AlScCu₂Sr₂N₂ (space group No. 74)
functional: SevenNet-0 (machine-learned potential)
remark: doubtful: it relaxed to a cell whose proportions differ from the given one's by over 8%
maximum phonon frequency at Γ (simulation cell): 738.9 cm⁻¹
mixing energy relative to SrCuAlN and SrCuScN in the P4/nmm structure: 10.73 meV atom⁻¹

Sr4Li4CuAg3O8 (space group Pm)
functional: SevenNet-0 (machine-learned potential)
maximum phonon frequency at Γ (simulation cell): 692.3 cm⁻¹

Ag₂Cs₃Cl₃IBr (space group No. 119)
functional: PET-OMat-S (machine-learned potential)
maximum phonon frequency at Γ (simulation cell): 214.9 cm⁻¹

BaSrTiSnO6 (space group F-43m)
functional: r2SCAN meta-GGA
maximum phonon frequency at Γ (simulation cell): 794.2 cm⁻¹

TaRuCuPt3 (space group R3m)
functional: MACE-MPA-0 (machine-learned potential)
maximum phonon frequency at Γ (simulation cell): 327.3 cm⁻¹

Sc₄P₃Se (space group No. 221)
functional: HSE06 hybrid DFT
maximum phonon frequency at Γ (simulation cell): 318.3 cm⁻¹
Poisson's ratio (Voigt–Reuss–Hill average): 0.217
longitudinal sound velocity v_l (polycrystalline): 7.196 km/s
transverse acoustic velocity v_T in polycrystalline form: 4.325 km/s
θ_D^el: 534.5 K

SnIn₂Pd₆Sb (space group No. 25)
functional: MACE-MPA-0 (machine-learned potential)
maximum phonon frequency at Γ (simulation cell): 219.6 cm⁻¹

Cs4Pb2Cl4IBr3 (space group Amm2)
functional: PET-MAD-S 1.6 (machine-learned potential)
maximum phonon frequency at Γ (simulation cell): 266.7 cm⁻¹
mixing energy relative to Cs₂PbCl₂Br₂ and Cs₂PbCl₂I₂ in the I4/mmm structure: 1.555 meV atom⁻¹

ZrSnGeSiO8 (space group Pm)
functional: rigid-ion Morse (force field)
maximum phonon frequency at Γ (simulation cell): 954.7 cm⁻¹

SnAl₂PbO₆ (space group No. 38)
functional: MACE-MPA-0 (machine-learned potential)
maximum phonon frequency at Γ (simulation cell): 761.7 cm⁻¹

Fe₂Sr₂Ca₃BaO₁₂ (space group No. 81)
functional: PET-OMat-S (machine-learned potential)
maximum phonon frequency at Γ (simulation cell): 602.9 cm⁻¹

Mg3BeTe4 (space group P-43m)
functional: SevenNet-l3i5+D3(BJ) (machine-learned potential)
maximum phonon frequency at Γ (simulation cell): 352.5 cm⁻¹
mixing energy relative to BeTe and MgTe in the F4̄3m structure: 28.11 meV atom⁻¹

CdInTlGeSe₄ (space group No. 23)
functional: rev-vdW-DF2
maximum phonon frequency at Γ (simulation cell): 249.1 cm⁻¹

Pd₃Co₂Si₁₀ (space group No. 71)
functional: PET-OMat-S (machine-learned potential)
maximum phonon frequency at Γ (simulation cell): 369.1 cm⁻¹

SrTeH₆ (space group No. 12)
functional: DFT (PBEsol)
maximum phonon frequency at Γ (simulation cell): 1624 cm⁻¹

V4Co3Os (space group Im-3m)
functional: MACE-MPA-0 (machine-learned potential)
maximum phonon frequency at Γ (simulation cell): 255.6 cm⁻¹
mixing energy relative to VCo and VOs in the Pm3̄m structure: -11.34 meV atom⁻¹

Ge₇Sb (space group No. 160)
functional: DFT (PBEsol)
maximum phonon frequency at Γ (simulation cell): 177.0 cm⁻¹

In₂BiAg₂Au₃ (space group No. 69)
functional: PET-OMat-S (machine-learned potential)
maximum phonon frequency at Γ (simulation cell): 138.6 cm⁻¹

Sn4CdHgSe2Te4 (space group C2)
functional: PET-OMat-S (machine-learned potential)
maximum phonon frequency at Γ (simulation cell): 125.5 cm⁻¹
mixing energy relative to Sn₂HgSeTe₂ and Sn₂CdSeTe₂ in the Imm2 structure: 1.717 meV atom⁻¹

In₂Al₂ScY₃N₈ (space group No. 10)
functional: MACE-MPA-0 (machine-learned potential)
maximum phonon frequency at Γ (simulation cell): 621.4 cm⁻¹

Pt8Cu3Ag (space group P-4m2)
functional: EAM (force field)
maximum phonon frequency at Γ (simulation cell): 236.1 cm⁻¹

BaCaRh6Ge4 (space group P6/mmm)
functional: DFT (PBEsol)
maximum phonon frequency at Γ (simulation cell): 311.4 cm⁻¹

ordered CuI₀.₇₅Cl₀.₂₅ (space group No. 215)
functional: DFT (PBEsol)
maximum phonon frequency at Γ (simulation cell): 198.6 cm⁻¹
mixing energy relative to CuI and CuCl in the F4̄3m structure: 21.81 meV atom⁻¹

Cr₄CP₃ (space group No. 5)
functional: MACE-MPA-0 (machine-learned potential)
maximum phonon frequency at Γ (simulation cell): 459.8 cm⁻¹

Al₆RuFe (space group No. 31)
functional: SevenNet-0 (machine-learned potential)
maximum phonon frequency at Γ (simulation cell): 330.8 cm⁻¹
mixing energy relative to FeAl₃ and RuAl₃ in the P42/mnm structure: -24.84 meV atom⁻¹

PbSi₂Ge₂O₉ (space group No. 40)
functional: MACE-MPA-0 (machine-learned potential)
maximum phonon frequency at Γ (simulation cell): 1028 cm⁻¹

Al₆Au₃Ag₅ (space group No. 38)
functional: SevenNet-0 (machine-learned potential)
maximum phonon frequency at Γ (simulation cell): 276.2 cm⁻¹

Ta2W3Al6 (space group Amm2)
functional: EAM (force field)
remark: doubtful: it relaxed to a cell whose proportions differ from the given one's by over 8%
maximum phonon frequency at Γ (simulation cell): 299.8 cm⁻¹
mixing energy relative to Ta₅Al₆ and W₅Al₆ in the Cmmm structure: -7.822 meV atom⁻¹

Sn₄Al₄Au₈SrBa₃ (space group No. 107)
functional: MACE-MPA-0 (machine-learned potential)
maximum phonon frequency at Γ (simulation cell): 254.0 cm⁻¹
mixing energy relative to BaAu₂AlSn and SrAu₂AlSn in the P4/nmm structure: 0.515 meV atom⁻¹

LiAu₂PO₄ (space group No. 82)
functional: MACE-MPA-0 (machine-learned potential)
maximum phonon frequency at Γ (simulation cell): 884.0 cm⁻¹

In₂VTi₃ (space group No. 38)
functional: PET-OMat-S (machine-learned potential)
maximum phonon frequency at Γ (simulation cell): 249.4 cm⁻¹
mixing energy relative to V₂In and Ti₂In in the I4/mmm structure: 32.84 meV atom⁻¹

VNbTa₂S₁₀ (space group No. 6)
functional: rVV10
maximum phonon frequency at Γ (simulation cell): 589.0 cm⁻¹
mixing energy relative to Nb₃VS₁₀ and Ta₃VS₁₀ in the Pm structure: -0.884 meV atom⁻¹